Calculated properties

We ran HSE on interstitial H near the interface of pseudomorphic In0.5Ga0.5As on InP(001) (3.1 Å into the In0.5Ga0.5As from interface 1, bonded to 1 As at charge +1, bonded to 1 Ga at charge -1) (remark: one site in one model; one charge is only metastable; this method missed its lab check) and found that its trap energy ET − EV for the +1/0 transition, with respect to the In₀.₅Ga₀.₅As valence band is 1.10 eV, its distance below the In₀.₅Ga₀.₅As CBM of the Fermi level at which charge states +1 and 0 have equal formation energy is -0.59 eV, its trap energy ET − EV for the +1/0 transition, with respect to the InP valence band is 1.57 eV, its distance below the InP CBM of the Fermi level at which charge states +1 and 0 have equal formation energy is -0.25 eV, its trap energy ET − EV for the +1/-1 transition, with respect to the In₀.₅Ga₀.₅As valence band is 0.75 eV and its distance below the In₀.₅Ga₀.₅As CBM of the Fermi level at which charge states +1 and -1 have equal formation energy is -0.23 eV.
When an As vacancy near the interface of pseudomorphic In₀.₅Al₀.₅As on In₀.₅Ga₀.₅As(001) (5.1 Å into the In0.5Al0.5As from interface 1, at a site bonded to 2 Al + 2 In) is calculated with HSE (remark: one site in one model; one charge is only metastable; the defect moves or rebonds away from this site; includes a wider rearrangement of the stack; not converged with the cell's size; this method missed its lab check), the trap energy ET − EV for the -2/-3 transition, with respect to the In₀.₅Ga₀.₅As valence band is 1.11 eV, the distance below the In₀.₅Ga₀.₅As CBM of the Fermi level at which charge states -2 and -3 have equal formation energy is -0.59 eV, the trap energy ET − EV for the -2/-3 transition, with respect to the In₀.₅Al₀.₅As valence band is 1.33 eV and the distance below the In₀.₅Al₀.₅As CBM of the Fermi level at which charge states -2 and -3 have equal formation energy is 0.01 eV.
When a Ga vacancy near the interface of Al2O3 on As-terminated In0.5Ga0.5As(001) (5.4 Å into the In0.5Ga0.5As from interface 1, the upper As-terminated (001) face of In0.5Ga0.5As against Al2O3) is calculated with HISS (remark: one site in one model; one charge is only metastable; the defect moves or rebonds away from this site; the same calculation in HSE06 missed its lab check), the trap energy ET − EV for the +2/+1 transition, with respect to the In₀.₅Ga₀.₅As valence band is -0.19 eV and the trap energy ET − EV for the +1/0 transition, with respect to the In₀.₅Ga₀.₅As valence band is 1.05 eV.